DFT results

crystal  symmetry  functional  result
Ca8Pt2Zn  Cm, No. 8  r2SCAN meta-GGA  N(EF) with SOC 0.71 per eV per atom; cohesive energy Ec including the spin-orbit interaction 3.02 eV/atom
Mo2NiP  C2/m  r2SCAN meta-GGA  average volume per atom 13 Å³/atom
Ca2Rh3PtAs4  P-4m2, No. 115  r2SCAN meta-GGA  bulk modulus B 118 GPa
Y3Mg2Zr2  Cmmm, No. 65  r2SCAN meta-GGA  average Bader volume per Y atom 23.4 Å^3; average Bader volume per Mg atom 29.2 Å^3; average Bader volume per Zr atom 32.1 Å^3
Ca5AgSn4  P4/mmm, No. 123  r2SCAN meta-GGA  energy width ΔE of the hyperbolic window 0.01 eV; avg. Im ε_inter for λ from 800 to 2500 nm 25
NaLa6OsI12  R-3  r²SCAN+rVV10  I 5p-band center vs. VBM (occupied states) -3.31 eV
Sc2MgPd2  Immm, No. 71  r2SCAN meta-GGA  L* 74; CIELAB a* 4; CIE b* 6; CIELAB chroma 7
ScRh2Bi  Fm-3m, No. 225  r2SCAN meta-GGA  C_abs/V of a small sphere in water (400–700 nm) 14 μm²/μm³; C_abs/V of a small sphere in water (700–1350 nm) 6.3 μm²/μm³